Calculated properties

orthorhombic Bi$_{4}$O$_{4}$TeSe in Cmmm, uniaxial ε_[010] = +2%, ε$_{⊥}$ = 0
functional: PBEsol
E(ε) − E(0): 2.281 meV per atom
uniaxial normal stress (compression negative): 2.138 GPa

hexagonal HfSTe in P6$_{3}$mc
functional: LDA
formation energy from the elements: -1.1 eV/atom

Mn3Co3AsSbP in P-6, at 7.5 GPa
functional: PBE
average volume per atom: 13 Å3/atom

SnHf5N8 in R-3m, -3% biaxial strain in the (0001) plane, other dimensions held
functional: PBE
mean NN distance: 2.074 angstrom
shortest Hf nearest-neighbour distance: 2.039 angstrom
largest Hf–ligand distance in the first coordination shell: 2.161 angstrom

hexagonal HfMoN$_{2}$ in P-6m2, +1% biaxial strain parallel to (11-20)
functional: r2SCAN+rVV10
density of states within about 0.2 eV of the Fermi energy: 0.556 states/eV per atom

trigonal HfZrTiN$_{3}$ in P3m1, -1% strain applied along the [0001] axis
functional: PBE
average volume per atom: 11 Å3/atom

monoclinic NbWMoS$_{6}$ in Cm, -3% biaxial strain parallel to (010)
functional: r2SCAN+D3(BJ)
density of states within about 0.2 eV of the Fermi energy: 0.311 states/eV per atom
E(ε) − E(0): 16.36 meV per atom
average in-plane stress (tensile positive): -4.904 GPa

orthorhombic PtPd$_{3}$Ni$_{2}$Si$_{3}$ in Amm2
functional: PET-OMAD-S (machine-learned potential)
average volume per atom: 13 Å3/atom

NaLaTi2S6 in Amm2
functional: PBE
formation energy from the elements: -1.4 eV/atom

NbSiC2 in P3m1
functional: PBE
remark: doubtful: it includes the strain energy of another functional's geometry
formation energy from the elements: 0.0 eV/atom

hexagonal Ta$_{2}$Zr$_{3}$C$_{5}$ in P-6m2
functional: PBEsol
density of states within about 0.2 eV of the Fermi energy: 0.551 states/eV per atom

monoclinic BeCd$_{2}$ZnSe$_{4}$ in Pm, +0.75% biaxial strain parallel to (100)
functional: PBE0@PBE
calculated minimum direct band gap: 2.534 eV

rhombohedral MoSeTe in R3m, shear strain of +6.75% between the [1-100] and [11-20] directions
functional: vdW-DF2
lowest ω$_{opt}$(Γ) (< 0 if imaginary): 116.8 cm^-1

trigonal Pb$_{2}$SnTi$_{3}$O$_{9}$ in P-3m1
functional: SevenNet-0 (machine-learned potential)
polycrystalline shear modulus in the Voigt-Reuss-Hill approximation: 82.45 GPa
E$_{Hill}$: 213.1 GPa
elastic modulus C$_{11}$: 281.6 GPa
elastic modulus C$_{12}$: 115.8 GPa
elastic modulus C$_{13}$: 115.6 GPa
elastic modulus C$_{33}$: 283.2 GPa

orthorhombic zinc germanium dinitride in Pna2$_{1}$, -3% biaxial strain parallel to (001)
functional: HSE06@PBE
calculated band gap: 3.3 eV
experiment: unstrained ZnGeN2 (orthorhombic, Pna21): band gap 3.3 eV

MgCdZn3S5 in R3m
functional: PBEsol
formation energy from the elements: -0.9 eV/atom

LaPt2Si in R-3m, +2% uniaxial strain along [11-20], other dimensions held
functional: PBEsol
density of states within about 0.2 eV of the Fermi energy: 0.445 states/eV per atom
average electron speed at the Fermi level: 6.305 10⁵ m/s
E(ε) − E(0): 4.690 meV per atom
uniaxial normal stress (compression negative): 3.897 GPa

hexagonal AgScO$_{2}$ in P6$_{3}$/mmc
functional: HSEsol
calculated minimum direct band gap: 4.151 eV

orthorhombic GeSi$_{5}$ in Amm2
functional: HSE06
calculated band gap: 1.0 eV

orthorhombic PtPdSi$_{2}$ in Pmc2$_{1}$, +1.2% biaxial strain parallel to (010)
functional: PBE
average volume per atom: 15 Å3/atom

monoclinic ordered Hf$_{0.5}$Ti$_{0.5}$IrSi$_{2}$ in Pm
functional: PBEsol
density of states within about 0.2 eV of the Fermi energy: 0.548 states/eV per atom

tetragonal ordered Sc$_{0.5}$In$_{0.5}$N in I4$_{1}$/amd
functional: PET-OMAD-S (machine-learned potential)
polycrystalline shear modulus in the Voigt-Reuss-Hill approximation: 108.7 GPa
E$_{Hill}$: 271.2 GPa
elastic modulus C$_{11}$: 292.0 GPa
elastic modulus C$_{12}$: 104.8 GPa
elastic modulus C$_{13}$: 127.3 GPa
elastic modulus C$_{33}$: 312.1 GPa

trigonal MnFeCo$_{4}$Ni$_{2}$ in P3m1, +1% biaxial strain parallel to (0001)
functional: PBEsol
density of states within about 0.2 eV of the Fermi energy: 1.138 states/eV per atom
DOS spin polarization near E$_{F}$: -29.73 %
highest spin moment of any atom: 2.324 Bohr magnetons
E(ε) − E(0): 3.257 meV per atom
average in-plane stress (tensile positive): 4.793 GPa

InGaAl2Sb4 in Pmm2
functional: PBE
remark: doubtful: it includes the strain energy of another functional's geometry
formation energy from the elements: -0.2 eV/atom

tetragonal Ni$_{2}$NCl in P-4m2
functional: PET-OMAD-S (machine-learned potential)
K$_{0}$: 95 GPa

hexagonal Pt$_{2}$Sn$_{3}$ in P6$_{3}$/mmc
functional: PET-OMat-S (machine-learned potential)
polycrystalline shear modulus in the Voigt-Reuss-Hill approximation: 26.55 GPa
E$_{Hill}$: 73.34 GPa
elastic modulus C$_{11}$: 132.3 GPa
elastic modulus C$_{12}$: 89.05 GPa
elastic modulus C$_{13}$: 79.30 GPa
elastic modulus C$_{33}$: 167.8 GPa

AuN2 in No. 69
functional: rev-vdW-DF2
average volume per atom: 15 Å3/atom

delafossite CuLaO$_{2}$
functional: LDA
calculated band gap: 2.4 eV

YSc3InN5 in Cm, +3.6% uniaxial strain along [010], other dimensions held
functional: LDA
harmonic mean of the directional hole effective masses: 0.540 m₀
E(ε) − E(0): 17.80 meV per atom
uniaxial normal stress (compression negative): 13.22 GPa

cubic Ru$_{4}$N in Pm-3m, cell parameters taken from Fe$_{4}$N
functional: PET-OMat-S (machine-learned potential)
lowest ω$_{opt}$(Γ) (< 0 if imaginary): -148.3 cm^-1

monoclinic In$_{4}$AlNAs$_{4}$ in Cm
functional: SevenNet-l3i5 (machine-learned potential)
formation energy from the elements: -0.2 eV/atom

tetragonal InSi$_{2}$TaO$_{8}$ in I-4m2
functional: MACE-MPA-0 (machine-learned potential)
elastic modulus C$_{44}$: 64.25 GPa
Poisson's ratio from the Hill-averaged bulk and shear moduli: 0.333
v$_{L}$ (polycrystal): 7.268 km/s
transverse wave speed c$_{T}$ in a polycrystalline solid: 3.637 km/s
Debye temperature Θ$_{D}$ from the average sound velocity: 546.5 K